| formula | symmetry | case | experiment | functional | bulk modulus B0 [GPa] |
|---|---|---|---|---|---|
| hcp Au | P63/mmc, No. 194 | - | Au (Fm-3m): bulk modulus 165 GPa | DFT-LDA | 174 |
| AuAg | Pmma, No. 51 | superlattice with a 1 + 1 repeat | - | DFT (r2SCAN) | 126 |
| GaAlCu2O4 | P-3m1, No. 164 | superlattice with a 1 + 1 repeat | - | DFT (PBEsol) | 175 |
| V4InGaC2 | P-6m2 | 1 + 1 superlattice | - | MACE-MPA-0 (machine-learned potential) | 171 |